First-principles data

amorphous SiO2 with 2.1 OSiMe3 and 2.1 OH per nm², band of the bend of OH bonded to Si (mixed with the Si-O stretch of OH bonded to Si; motion of the slab's own bonds; one mode per cell), 1.5 nm² cell
functional: GGA-PBEsol
remark: not checked against measurements; one small patch, and a learned potential made the glass; rough, from few k-points
absolute IR intensity A per cell (E ∥ surface, both directions summed): 290 km/mol

β-Si3N4(0001) surface terminated with 6.0 NH2 and 6.0 NH per nm², band of the bend of NH bonded to two Si (the higher in wavenumber of 2 such; one mode per cell) at the reacting site before the step N-MoF5* + N2H4 → N-MoF4(NHNH2)* + HF (earlier: MoF6 binds at N-H and loses F as HF; one surface proton had also moved), 1.5 nm² supercell
functional: GGA-PBEsol
remark: not checked against measurements
IIR per cell (E ⊥ surface): 5.8 km/mol

Si(111), with one OH on each top Si atom, band of the Mo-O stretch of O bonded to Mo and Si (mixed with the Si-O stretch of O bonded to Mo and Si; bend of OH bonded to Si; one mode per cell) at the reacting site after the step O-H* + MoO2Cl2 → O-MoO2Cl* + HCl, 1.2 nm² cell
functional: GGA-PBEsol
remark: not checked against measurements; an idealized termination; the product may have lower forms; rough, from few k-points
absolute IR intensity A per cell (E ∥ surface, both directions summed): 100 km/mol

Ru(0001) + 1/4 ML O (hcp hollows, 2×2), band of the Al-C stretch of CH3 bonded to Al and Ru (mixed with the Al-O stretch of O bonded to Al and three Ru; the higher in wavenumber of 2 such; one mode per cell) at the reacting site after the step AlMe3 → AlMe2* + Me*, 1.0 nm² supercell
functional: r2SCAN+rVV10
remark: not checked against measurements; the product may have lower forms
IIR per cell (E ⊥ surface): 1.2 km/mol

amorphous InGaZnO4 with a surface OH density of 6.9 nm⁻², band of the bend of OH bonded to Ga and W (mixed with the symmetric Ga-O stretch of OH bonded to Ga and W; the 2nd highest in wavenumber of 3 such; one mode per cell) at the reacting site after the step O-WF5* + H2O → O-WF4(OH)* + HF (earlier: WF6 binds at O-H and loses F as HF), 1.2 nm² supercell
functional: GGA-PBEsol
remark: not checked against measurements; one small patch, and a learned potential made the glass; the product may have lower forms; rough, from few k-points
absolute IR intensity A per cell (E ∥ surface, both directions summed): 160 km/mol